Calculated properties

compound  case  functional  mean internuclear distance r of the bonds taking part in the stretch [Å]  interatomic force constant along the bond axis, from the Cartesian Hessian [eV/Å²]  weight of the assigned motion in the band [%]
low-cristobalite SiO2(101) (single-silanol coverage: 4.9 nm⁻²)  band of the C-C stretch of CH bonded to two C and Ru (mixed with the bend of CH bonded to two C and Ru; the higher in wavenumber of 2 such; 2 modes per cell) at the reacting site before the step O-Ru(C5H5)(CO)2* + H2O → O-Ru(OH)(CO)2* + CpH (earlier: RuCpEt(CO)2 binds at O-H and loses Et as C2H6), cell area 1.6 nm²  r2SCAN+rVV10  1.427  27.8  72